DFT results

When AuAg9In2 (space group P4/mmm) is calculated with PW91, the ΔEf is -0.04 eV per atom.